DFT results

Calculations on In3Al2NSb4 [R3m, rhombohedral] with PBE yield a lowest optical phonon at the zone centre (negative if imaginary) of -203.8 cm⁻¹. Calculations on ruthenium ditelluride [Pa-3, cubic] with SevenNet-l3i5 (machine-learned potential) yield a lowest optical phonon at the zone centre (negative if imaginary) of 66.54 cm⁻¹. Calculations on Y3ScRh4 [Im-3m, cubic] with PET-OMat-S (machine-learned potential) yield a lowest optical phonon at the zone centre (negative if imaginary) of 75.20 cm⁻¹. Calculations on PtSiCSn [R3m, rhombohedral] (4 GPa) with r2SCAN+rVV10 yield a lowest optical phonon at the zone centre (negative if imaginary) of 96.94 cm⁻¹. With PBEsol, we obtain for Pt3Hg [Pm-3m, cubic] ((111) in-plane biaxial strain of -0.8%) a lowest optical phonon at the zone centre (negative if imaginary) of 101.8 cm⁻¹. Calculations on cuprite-structure disilver oxide (2 GPa) with PET-OMat-S (machine-learned potential) yield a lowest optical phonon at the zone centre (negative if imaginary) of 23.46 cm⁻¹. With PET-OMat-S (machine-learned potential), we obtain for rubidium tin tribromide [Pm-3m, cubic] (2 GPa) a lowest optical phonon at the zone centre (negative if imaginary) of 10.76 cm⁻¹. With PBE, we obtain for LaLuO3 [P3m1] (+6.75% shear strain between [0001] and [1-100]) a lowest optical phonon at the zone centre (negative if imaginary) of 89.59 cm⁻¹ and a mean electronic relative permittivity of 4.491.